Calculated properties

We ran hybrid DFT (HSE06) on P42/nmc-phase Hf$_{0.5}$Zr$_{0.5}$O$_2$ with 6.25% Al and 6.25% Y cation substitution, compensated by vacancies on 3.12% of the O sites (stress-free, one quasi-random Hf14Zr14Al2Y2O62 cell) (remark: not checked against measurements; the tetragonal cell is distorted, and is tetragonal only on average) and found that its calculated bandgap energy (counting any defect levels) is 5.7 eV.
When the reaction of HF with GeF(SiH$_3$)$_3$ in water to give GeF$_2$(SiH$_3$)$_2$ and SiH$_4$ (undissociated molecules at 1 mol/L in pure water, no explicit solvent) is calculated with PBE0-D3(BJ)/SMD//B3LYP-D4 (remark: checked against only a few measurements; the continuum hydrates HF too weakly), the reaction Gibbs energy Δ$_r$G at 25 °C is -34.8 kJ mol⁻¹.